Q: What does optPBE-vdW give for Ti₃Ge (No. 221) (remark: without LO-TO splitting)?
A: The highest phonon wavenumber at q = 0 (without LO–TO splitting) is 232 cm⁻¹.

Task: estimate the r2SCAN meta-GGA result for ordered Sn₀.₂₅Si₀.₇₅ (No. 164) (uniaxial strain ε = +1.5% along [0001]).
Answer: wavenumber of the lowest-lying optical phonon at the Brillouin zone centre (negative if imaginary) 52.15 cm⁻¹, average κ_L at 300 K 53.26 W m⁻¹ K⁻¹, basal-plane (⊥ c) lattice thermal conductivity at T = 300 K 62.24 W m⁻¹ K⁻¹, c-axis lattice thermal conductivity at 300 K 35.31 W m⁻¹ K⁻¹ and isotropic average of the lattice thermal conductivity tensor at 300 K in the absence of isotopic disorder 61.14 W m⁻¹ K⁻¹

Q: What does MACE-MPA-0+D3(BJ) (machine-learned potential) give for TiSi2C3 (I-4m2) (+1.5% uniaxial strain along [001])?
A: The strain energy is 0.969 meV atom⁻¹ and the uniaxial stress (tension positive) is 1.905 GPa.

Q: What does DFT-LDA give for CoPt₃ (No. 221)?
A: The density of states N(E) averaged over approximately E_F ± 0.2 eV is 1.333 states/eV per atom, the average electron speed at the Fermi level is 3.273 10⁵ m/s, the spin polarisation in the vicinity of the Fermi level is -42.24 % and the maximum site-projected spin moment is 1.765 Bohr magnetons.
As measured, it has an ordered moment of 1.64 μB (L1_2 ordered, for Co, bulk, chemically ordered, polarized neutron scattering).

Q: What does MACE-MPA-0 (machine-learned potential) give for CaPdP₂O₆ (No. 146)?
A: The V/N is 18.2 Å³/atom.

Task: estimate the HSE06 hybrid DFT result for GeSiC (No. 44) (uniaxial strain ε = -1.5% along [100]).
Answer: strain energy 3.034 meV atom⁻¹ and uniaxial stress (tension positive) -4.421 GPa

Task: estimate the PET-MAD-S 1.6 (machine-learned potential) result for ordered Al₀.₆In₀.₄As (No. 44).
Answer: ΔH_f -0.51 eV per atom

Q: What does r2SCAN meta-GGA give for ZrCuSn (No. 187)?
A: The ρλ along the c-axis is 34.84 10⁻¹⁶ Ω m² and the total-energy difference E − E_P63mc is 43.73 meV atom⁻¹.

Task: estimate the DFT (PBEsol) result for Ga₅Al₂NAs₆ (No. 160).
Answer: V/N 21.1 Å³/atom

Task: estimate the DD-r²SCANH result for bismuth oxysulphide (No. 164) ((0001) plane strained biaxially by -2%).
Answer: calculated E_g (direct) 2.940 eV

Task: estimate the HSE06 hybrid DFT result for CoPtNiAl₃ (No. 99).
Answer: calculated E_g 0.00 eV

Task: estimate the r2SCAN meta-GGA result for FrCs2ScF6 (I4/m).
Answer: average electronic part of the relative permittivity 2.275, direction-averaged n(0) 1.508 and n_e − n_o 0.013

Task: estimate the DFT (PBEsol) result for HfSnSi₂CGe₃ (No. 8) (remark: without LO-TO splitting).
Answer: highest phonon wavenumber at q = 0 (without LO–TO splitting) 705 cm⁻¹

Task: estimate the PBEsol+DMFT result for Sr2NiCuP2 (Amm2).
Answer: largest long-lived d-shell local moment in the paramagnetic state 0.167 Bohr magnetons, largest unscreened (instantaneous) d-shell local moment 0.956 Bohr magnetons and m*/m_band 1.383

Q: What does HISS give for ordered Nb₂Te₀.₂₅Se₀.₇₅ (No. 107)?
A: The calculated E_g is 0.00 eV.

Task: estimate the DFT (PBEsol) result for YScCTe (No. 164) (in the YScCSe lattice).
Answer: calculated E_g 0.00 eV